According to HSE06, Sr4V4O11 (space group Pm) has a calculated minimum vertical gap between the valence and conduction bands of 2.01 eV, a ρ of 5.15 g/cm^3 and an energy above the convex hull of competing phases of 44 meV/atom. According to r2SCAN, the (0001) surface of CoAl2F9 (space group P-3m1) (remark: may be polar) has a surface energy per unit area of 0.9 J/m².